Calculations on a neutral Cu vacancy (site 2 of 4) in AuCu2I3 (P3m1) (36-atom cell) with DFT-PBEsol yield a mean outward shift of the defect site's first shell of neighbours of -0.082 Å and a largest shift of a host atom of 0.845 Å.
Calculations on $\mathrm{V_{Te}}$[0] in Se$_{3}$TaTeW (P3m1) (24-atom simulation cell) with rVV10 yield a mean outward shift of the defect site's first shell of neighbours of -0.156 Å and a largest shift of a host atom of 0.188 Å.
Calculations on $\mathrm{Se_{Ni}}$[0] in nickel selenide (R3m) (30-atom simulation cell) with DFT-PBEsol yield a mean outward shift of the defect site's first shell of neighbours of 0.142 Å and a largest shift of a host atom of 0.245 Å.
Calculations on $\mathrm{V_{O}}$[0] (site 1 of 4) in HfO$_{8}$Ti$_{2}$Zr (P2) (24-atom simulation cell) with DFT-r2SCAN yield a mean outward shift of the defect site's first shell of neighbours of 0.053 Å and a largest shift of a host atom of 0.123 Å.
With DFT-r2SCAN, we obtain for $\mathrm{V_{Al}}$[0] in AlGaO$_{6}$Sc$_{2}$ (R3) (40-atom simulation cell) a mean outward shift of the defect site's first shell of neighbours of 0.225 Å and a largest shift of a host atom of 0.340 Å.
With DFT-PBEsol, we obtain for a neutral Cu-on-Ni antisite in NiCu3 (Cmmm) (32-atom cell) a mean outward shift of the defect site's first shell of neighbours of 0.010 Å and a largest shift of a host atom of 0.014 Å.
With DFT-r2SCAN, we obtain for the Ge(W)⁰ defect (next to 2 Ge and 8 Si) in NbW₂GeSi₅ (Cm, No. 8) (supercell of 27 atoms) a mean outward shift of the defect site's first shell of neighbours of 0.099 Å and a largest shift of a host atom of 0.173 Å.
With r2SCAN+D3(BJ), we obtain for $\mathrm{V_{Te}}$[0] in vulcanite copper monotelluride (32-atom simulation cell) a mean outward shift of the defect site's first shell of neighbours of 0.099 Å and a largest shift of a host atom of 0.745 Å.
With PBE+D3(BJ), we obtain for a neutral S vacancy (site 3 of 3) in W2S3Se (P3m1) (24-atom cell) a mean outward shift of the defect site's first shell of neighbours of -0.041 Å and a largest shift of a host atom of 0.046 Å.
Calculations on $\mathrm{Ni_{Fe}}$[0] in BFeNi (Ima2) (24-atom simulation cell) with DFT-PBEsol yield a mean outward shift of the defect site's first shell of neighbours of 0.002 Å and a largest shift of a host atom of 0.039 Å.
Calculations on a neutral Zr vacancy in ZrSi2 (Cmcm) (30-atom cell) with DFT-r2SCAN yield a mean outward shift of the defect site's first shell of neighbours of -0.113 Å and a largest shift of a host atom of 0.184 Å.
With DFT-PBE, we obtain for $\mathrm{V_{Cr}}$[0] in CrMnO$_{4}$ (Cmmm) (24-atom simulation cell) a mean outward shift of the defect site's first shell of neighbours of 0.130 Å and a largest shift of a host atom of 0.192 Å.
With DFT-PBEsol, we obtain for $\mathrm{V_{Se}}$[0] in B4 magnesium selenide (36-atom simulation cell) a mean outward shift of the defect site's first shell of neighbours of -0.285 Å and a largest shift of a host atom of 0.342 Å.
Calculations on a neutral O vacancy (next to 1 Al and 2 Ta) in AlTaO4 (Pbcn) (48-atom cell) with DFT-r2SCAN yield a mean outward shift of the defect site's first shell of neighbours of -0.008 Å and a largest shift of a host atom of 0.076 Å.
With DFT-PBEsol, we obtain for $\mathrm{V_{Al}}$[0] (site 1 of 4) in Al$_{8}$C$_{3}$Si$_{3}$ (P$\bar{1}$) (28-atom simulation cell) (remark: doubtful: the result may have an error that comes from the set-up or the analysis) a mean outward shift of the defect site's first shell of neighbours of 0.187 Å.
With DFT-r2SCAN, we obtain for $\mathrm{V_{Sr}}$[0] in strontium diazenide (I4/mmm) (24-atom simulation cell) a mean outward shift of the defect site's first shell of neighbours of 0.047 Å and a largest shift of a host atom of 0.055 Å.
With DFT-r2SCAN, we obtain for a neutral Hf vacancy in HfNbC2 (P4/mmm) (32-atom cell) a mean outward shift of the defect site's first shell of neighbours of 0.050 Å and a largest shift of a host atom of 0.062 Å.
Calculations on $\mathrm{V_{Mn}}$[0] in FeMnNi (I4mm) (54-atom simulation cell) with DFT-PBE yield a mean outward shift of the defect site's first shell of neighbours of -0.043 Å and a largest shift of a host atom of 0.169 Å.
With DFT-PBEsol, we obtain for $\mathrm{V_{O}}$[0] (3-fold site) in Hf$_{3}$O$_{8}$Ti (P$\bar{4}$3m) (24-atom simulation cell) a mean outward shift of the defect site's first shell of neighbours of -0.009 Å and a largest shift of a host atom of 0.110 Å.
With DFT-PBEsol, we obtain for a neutral Hf vacancy in HfMo2 (Fd-3m) (24-atom cell) a mean outward shift of the defect site's first shell of neighbours of -0.007 Å and a largest shift of a host atom of 0.009 Å.
With DFT-PBE, we obtain for $\mathrm{Bi_{I}}$[0] in AgAsBiI (R3m) (28-atom simulation cell) a mean outward shift of the defect site's first shell of neighbours of -0.138 Å and a largest shift of a host atom of 0.248 Å.
With DFT-PBE, we obtain for $\mathrm{V_{In}}$[0] in Al$_{2}$GaInO$_{6}$ (R3) (40-atom simulation cell) a mean outward shift of the defect site's first shell of neighbours of 0.105 Å and a largest shift of a host atom of 0.235 Å.
With DFT-PBEsol, we obtain for $\mathrm{V_{In}}$[0] in AuGaIn (F$\bar{4}$3m) (24-atom simulation cell) a mean outward shift of the defect site's first shell of neighbours of -0.098 Å and a largest shift of a host atom of 0.098 Å.
Calculations on $\mathrm{Pt_{Se}}$[0] in PtSeTe (P$\bar{3}$m1) (24-atom simulation cell) with DFT-PBE yield a mean outward shift of the defect site's first shell of neighbours of -0.059 Å and a largest shift of a host atom of 0.191 Å.
With DFT-PBE, we obtain for a neutral F vacancy in Rb2SnF6 (P-3) (27-atom cell) a mean outward shift of the defect site's first shell of neighbours of -0.115 Å and a largest shift of a host atom of 0.272 Å.
With DFT-r2SCAN, we obtain for a neutral Zn-on-Hg antisite in Mg2HgZnO4 (Amm2) (32-atom cell) a mean outward shift of the defect site's first shell of neighbours of -0.237 Å and a largest shift of a host atom of 0.246 Å.
Calculations on $\mathrm{Al_{As}}$[0] (site 1 of 2) in Al$_{4}$As$_{2}$PSb (Pm) (32-atom simulation cell) with DFT-PBE yield a mean outward shift of the defect site's first shell of neighbours of 0.038 Å and a largest shift of a host atom of 0.395 Å.
With DFT-r2SCAN, we obtain for a neutral As-on-In antisite (site 1 of 2) in In2GaAlAs4 (R3m) (32-atom cell) a mean outward shift of the defect site's first shell of neighbours of -0.003 Å and a largest shift of a host atom of 0.037 Å.
With DFT-PBE, we obtain for $\mathrm{Ni_{Sn}}$[0] (11-fold site) in Ni$_{7}$Sn$_{4}$ (P$\bar{6}$m2) (33-atom simulation cell) a mean outward shift of the defect site's first shell of neighbours of -0.093 Å and a largest shift of a host atom of 0.134 Å.
Calculations on $\mathrm{V_{O}}$[0] (next to 1 Mg and 3 Zn) in CdMg$_{2}$O$_{5}$Zn$_{2}$ (Cm) (30-atom simulation cell) with DFT-PBE yield a mean outward shift of the defect site's first shell of neighbours of -0.082 Å and a largest shift of a host atom of 0.116 Å.
With DFT-r2SCAN, we obtain for $\mathrm{V_{N}}$[0] (site 4 of 4) in Mo$_{7}$N$_{8}$W (Pmm2) (32-atom simulation cell) a mean outward shift of the defect site's first shell of neighbours of -0.020 Å and a largest shift of a host atom of 0.043 Å.
With DFT-PBE, we obtain for $\mathrm{V_{Ca}}$[0] in Br$_{4}$CaSr (R$\bar{3}$m) (24-atom simulation cell) a mean outward shift of the defect site's first shell of neighbours of 0.135 Å and a largest shift of a host atom of 0.147 Å.